formula & space group & method & formation enthalpy [eV atom⁻¹] \\
\hline
Ba$_2$IrPdIn$_4$ & Amm2 & DFT (PBEsol) & -0.49 \\